Computed values

Calculations on O_i point defect near the interface of a-ZrO2 on a-Al2O3 (4.9 Å into the amorphous Al2O3 from interface 1, bonded to 2 Al + 1 O at charge +2, bonded to 4 Al at charge -2) with hybrid DFT (HSE06) (remark: one site in one model; a metastable level; includes a wider rearrangement of the stack; not converged with the cell's size; this method missed its lab check) yield a (0/-1) charge transition level above the VBM of amorphous ZrO2 of 2.25 eV, a CTL (0/-1) depth below the a-ZrO2 CBM of 2.81 eV, a (0/-1) charge transition level above the VBM of amorphous Al2O3 of 2.14 eV, a CTL (0/-1) depth below the a-Al2O3 CBM of 3.30 eV, a (-1/-2) charge transition level above the VBM of amorphous ZrO2 of 1.68 eV and a CTL (-1/-2) depth below the a-ZrO2 CBM of 3.38 eV.